{"compound": "B20 MnSi", "space_group": "P213", "measured": "ordered moment 0.4 μB (B20, for Mn, approximate, low-temperature helical phase)", "method": "PBEsol", "D(E) averaged from about 0.2 eV below to about 0.2 eV above EF [states/eV per atom]": 0.662, "spin polarisation of the electronic states near the Fermi level [%]": -46.76, "maximum local spin moment [μ_B]": 1.010}
{"compound": "YbSi", "system": "(001)-oriented film, about 8 Å thick, with As for the outermost Si", "method": "PBEsol", "remark": "doubtful", "D(E) averaged from about 0.2 eV below to about 0.2 eV above EF [states/eV per atom]": 0.270}
{"compound": "CuAl6", "space_group": "C2/m", "method": "PBE+D2", "D(E) averaged from about 0.2 eV below to about 0.2 eV above EF [states/eV per atom]": 0.376}
{"compound": "WMo2(10-10) surface", "space_group": "P-3m1", "system": "7.6 Å film", "method": "LDA", "D(E) averaged from about 0.2 eV below to about 0.2 eV above EF [states/eV per atom]": 0.871}
{"compound": "ZnSiTe3", "space_group": "R3m", "system": "sheet, 3 layers", "method": "WC", "D(E) averaged from about 0.2 eV below to about 0.2 eV above EF [states/eV per atom]": 0.466}
{"compound": "CaAlSi", "system": "(11-20)-oriented film, about 10 Å thick (on the ordered crystal's own axes)", "method": "PBE", "D(E) averaged from about 0.2 eV below to about 0.2 eV above EF [states/eV per atom]": 0.458}
{"compound": "ordered Ta0.5Nb0.5As0.5P0.5(1 0 0) surface", "space_group": "Imm2", "system": "5.0 Å film", "method": "LDA", "D(E) averaged from about 0.2 eV below to about 0.2 eV above EF [states/eV per atom]": 0.810}
{"compound": "MnB", "system": "(001)-oriented film, about 8 Å thick", "method": "PBE", "D(E) averaged from about 0.2 eV below to about 0.2 eV above EF [states/eV per atom]": 0.668, "spin polarisation of the electronic states near the Fermi level [%]": 29.64, "maximum local spin moment [μ_B]": 2.253}
{"compound": "YAlSi", "space_group": "Cmcm", "system": "(110) surface, 3.7 Å film", "method": "WC", "D(E) averaged from about 0.2 eV below to about 0.2 eV above EF [states/eV per atom]": 0.787}
{"compound": "Li5Al4(10-10) surface", "space_group": "P-3m1", "system": "15.4 Å film", "method": "PBEsol", "D(E) averaged from about 0.2 eV below to about 0.2 eV above EF [states/eV per atom]": 0.272}
{"compound": "Ti3CN2(0 0 1) surface", "space_group": "Immm", "system": "4.5 Å film", "method": "WC", "D(E) averaged from about 0.2 eV below to about 0.2 eV above EF [states/eV per atom]": 0.299}
{"compound": "AlB2-type NbB2", "method": "WC", "D(E) averaged from about 0.2 eV below to about 0.2 eV above EF [states/eV per atom]": 0.330, "mean carrier speed at the Fermi energy [10⁵ m/s]": 8.327}